Q: What does DFT (LDA) give for tetragonal BaPbCl<sub>4</sub> [P4/mmm, No. 123]?
A: The computed lowest direct band-gap energy E<sub>dir</sub> is 3.280 eV.

Q: What does DFT-HSE06 give for trigonal Sr<sub>2</sub>CN<sub>2</sub>F<sub>2</sub> [P-3m1, No. 164]?
A: The computed lowest direct band-gap energy E<sub>dir</sub> is 4.974 eV.

Task: estimate the DFT-HSE06 result for the (11-20) surface plane of rhombohedral CdAl<sub>4</sub>Sb<sub>4</sub>S [R3m, No. 160] (8.7 Å film).
Answer: computed lowest direct band-gap energy E<sub>dir</sub> 1.884 eV

Q: What does HSE03 give for the (010) surface plane of monoclinic Cd<sub>4</sub>ZnS<sub>3</sub>Se<sub>2</sub> [Cm, No. 8] (6.2 Å film)?
A: The computed lowest direct band-gap energy E<sub>dir</sub> is 2.464 eV.

Task: estimate the DFT-HSE06 result for the (110) surface plane of half-Heusler NbCoGe (14.0 Å film).
Answer: computed lowest direct band-gap energy E<sub>dir</sub> 0.353 eV

Task: estimate the r2SCAN+D3(BJ) result for a sheet of orthorhombic HfNAt [Pmmn, No. 59] (1 layer).
Answer: computed lowest direct band-gap energy E<sub>dir</sub> 1.585 eV

Task: estimate the DFT-HSE06 result for rhombohedral Hg<sub>2</sub>Zn<sub>3</sub>Te<sub>5</sub> [R3m, No. 160].
Answer: computed lowest direct band-gap energy E<sub>dir</sub> 0.935 eV

Q: What does HISS give for the (010) surface of CdHg2Se3 [Cc] (19.5 Å film)?
A: The computed lowest direct band-gap energy E<sub>dir</sub> is 1.185 eV.